Ba2TiSnO6 (space group P4/mmm, no. 123) / PBEsol / min. optical phonon freq. at Γ (imag. as negative): -234.3 cm^-1 / relative permittivity εr (electronic contribution, averaged over directions): 5.488 / directionally averaged long-wavelength refractive index: 2.343 / optical birefringence (extraordinary minus ordinary): -0.031
Cu6SnO8 (space group Fm-3m, no. 225) / PBEsol / min. optical phonon freq. at Γ (imag. as negative): 92.36 cm^-1 / R at 589 nm: 29.25 % / n at 589 nm: 2.670 / optical constant k at λ = 589 nm: 1.276 / n at 193 nm: 1.428 / optical constant k at λ = 193 nm: 1.022
CdSnSTe (space group R3m, no. 160) / SevenNet-l3i5 (machine-learned potential) / min. optical phonon freq. at Γ (imag. as negative): -64.77 cm^-1
Ta2Re7 (space group P-3m1, no. 164) / MACE-MPA-0 (machine-learned potential) / min. optical phonon freq. at Γ (imag. as negative): 72.04 cm^-1
GdPt3Ge (space group P4mm) / HSE06 / min. optical phonon freq. at Γ (imag. as negative): 71.90 cm^-1
LiHfIrGe (space group F-43m, no. 216) / PBEsol / min. optical phonon freq. at Γ (imag. as negative): 165.5 cm^-1 / relative permittivity εr (electronic contribution, averaged over directions): 16.63 / directionally averaged long-wavelength refractive index: 4.078 / optical birefringence (extraordinary minus ordinary): 0.000
Nb3MnO6 (space group P6322, no. 182) / MACE-MPA-0 (machine-learned potential) / min. optical phonon freq. at Γ (imag. as negative): 34.43 cm^-1
rock salt tantalum monocarbide, +0.8% (001) biaxial strain / r2SCAN / min. optical phonon freq. at Γ (imag. as negative): 507.8 cm^-1
SnPtS4 (space group P-4m2, no. 115) / PET-OMat-S (machine-learned potential) / min. optical phonon freq. at Γ (imag. as negative): 49.89 cm^-1
Ti2Ru2CoCuAl2 (space group P-4m2, no. 115) / r2SCAN / min. optical phonon freq. at Γ (imag. as negative): 148.4 cm^-1
In5N2Sb3 (space group Imm2, no. 44) / PET-OMAD-S (machine-learned potential) / min. optical phonon freq. at Γ (imag. as negative): 31.19 cm^-1
Co3Ni3Ge2Si2 (space group Cm, no. 8) / PET-OMat-S (machine-learned potential) / min. optical phonon freq. at Γ (imag. as negative): 79.40 cm^-1
Al2B2P3Sb (space group P3m1, no. 156) / PET-OMAD-S (machine-learned potential) / min. optical phonon freq. at Γ (imag. as negative): 19.28 cm^-1
Co4AgRu5 (space group P4/mmm, no. 123) / PBEsol / min. optical phonon freq. at Γ (imag. as negative): 63.23 cm^-1
Cs2TeCl4I2 (space group I4/m, no. 87) / r2SCAN / min. optical phonon freq. at Γ (imag. as negative): 15.74 cm^-1
IrHgSe4 (space group P2/m) / PBEsol / min. optical phonon freq. at Γ (imag. as negative): 49.34 cm^-1
MnPtNi4 (space group Cmmm, no. 65) / PBEsol / min. optical phonon freq. at Γ (imag. as negative): 144.1 cm^-1
BaMg5Hg2 (space group Immm, no. 71) / MACE-MPA-0 (machine-learned potential) / min. optical phonon freq. at Γ (imag. as negative): 51.60 cm^-1
VPt5Ag2 (space group I4/mmm, no. 139) / PBEsol / min. optical phonon freq. at Γ (imag. as negative): 84.52 cm^-1
CrFe5Al2 (space group I4/mmm, no. 139) / r2SCAN (remark: doubtful: it relaxed to a cell whose proportions differ from the given one's by over 8%) / min. optical phonon freq. at Γ (imag. as negative): 156.5 cm^-1
Sn7Ge6Si (space group R3m, no. 160) / PET-MAD-S 1.6 (machine-learned potential) / min. optical phonon freq. at Γ (imag. as negative): 24.89 cm^-1
Ru2Co3Ga (space group Cmmm) / PET-OMat-S (machine-learned potential) / min. optical phonon freq. at Γ (imag. as negative): -28.96 cm^-1
GeSi5 (space group P-3m1, no. 164) / Tersoff (force field) / min. optical phonon freq. at Γ (imag. as negative): 63.91 cm^-1
NaCa2BiO5 (space group Immm) / PBEsol / min. optical phonon freq. at Γ (imag. as negative): -106.7 cm^-1 / relative permittivity εr (electronic contribution, averaged over directions): 3.990 / directionally averaged long-wavelength refractive index: 1.997